r2SCAN+rVV10 gives MoF6 adsorbed on Ge(100)-(2×1), with one OH and one H on each dimer, and every OH on the same side of the row (coverage 0.78 per nm², intact) (remark: the gap nearly closes, so it's sensitive to the cell and method) a d$_{min}$(Mo_ads-O_surf) of 2.12 Å, a shortest H···F hydrogen-bond distance (surface O-H donor) of 2.01 Å and a largest Mo-F bond length change upon adsorption of 0.104 Å.